[rev-vdW-DF2] α-cristobalite SiO2(101) slab bearing 4.9 single silanols (≡Si-OH) per square nanometer of surface, band of the antisymmetric Mo-Cl stretch of Cl bonded to Mo (the higher in wavenumber of 2 such; one mode per cell) at the reacting site before the step O-MoCl4* + H2O + H2O → O-MoCl3(OH)* + HCl + H2O (earlier: MoCl5 binds at O-H and loses Cl as HCl), 1.6 nm² cell (remark: not checked against measurements): infrared intensity (per cell, field normal to the surface) = 0.3 km/mol
[rev-vdW-DF2] (0001) face of beta-Si3N4 carrying 6.0 NH2 sites and 6.0 NH sites per nm², band of the Si-N stretch of NH2 bonded to Hf and Si (mixed with the motion of the slab's own bonds; one mode per cell) at the reacting site after the step N-H* + Hf(NMe2)4 → N-Hf(NMe2)3* + HNMe2, 1.5 nm² cell (remark: not checked against measurements; the product may have lower forms): infrared intensity (per cell, field normal to the surface) = 48 km/mol
[r2SCAN+rVV10] H-terminated Si(110) (apart from the reaction site), band of the bend of SiH bonded to three Si (4 modes per cell) at the reacting site before the step Cl* + H* → HCl(g) (at two bonded surface atoms (Ge-Cl and Ge-H)), 1.3 nm² cell (remark: not checked against measurements; this method's intensities are noisy on Si and Ge, and weak ones by twofold or more): infrared intensity (per cell, field normal to the surface) = 1.3 km/mol
[r2SCAN+rVV10] adsorbate-free Ru(0001), band of the Ru-O stretch of O bonded to Mo and Ru (the lower in wavenumber of 2 such; one mode per cell) at the reacting site after the step MoO2Cl2 → MoO2Cl* + Cl*, 1.0 nm² cell (remark: not checked against measurements; the product may have lower forms): infrared intensity (per cell, field normal to the surface) = 0.5 km/mol
[r2SCAN+rVV10] clean monoclinic HfO2(-111) surface, band of the Mo-O stretch of O bonded to Hf and Mo (the higher in wavenumber of 2 such; one mode per cell) at the reacting site after the step MoO2Cl2 → MoO2Cl* + Cl*, 1.3 nm² cell (remark: not checked against measurements; the product may have lower forms): infrared intensity (per cell, field normal to the surface) = 10 km/mol